optB88-vdW//rev-vdW-DF2 gives adsorbed SiF₂ on Co/Si-terminated CoSi(100) (remark: the same calculation in rev-vdW-DF2 missed its lab check) a chemisorption or physisorption energy (negative if bound) of -2.11 eV and a formation energy w.r.t. HF(g) + SiH₄(g) + H₂(g) of -3.30 eV.
ωB97M-V//r2SCAN+rVV10 predicts that C2H2 adsorbed on amorphous Al2O3 with 7.2 OH per nm² (coverage 0.90 per nm², intact) (remark: not checked against measurements; one small patch, and a learned potential made the glass; the surface is metastable, as it has a lower form; at best metastable, as a reacted form is lower in r2SCAN+rVV10) has an E_slab+ads − E_slab − E_ads,free of -0.49 eV.